DFT results

* Cs2CuAuCl6 (space group I4/mmm, no. 139), O-on-Cl substitution (O_Cl) (next to 1 Au), 1/18 substitution: DFT-PBEsol net μ_spin per cell 1 μ_B, highest spin magnetic moment among all atomic sites 0.426 μ_B
* Rb2MnF5 (space group P4/mmm, no. 123), neutral Mn monovacancy (V_Mn), 32-atom host supercell: r²SCAN+rVV10 net μ_spin per cell 1.051 μ_B, highest spin magnetic moment among all atomic sites 3.346 μ_B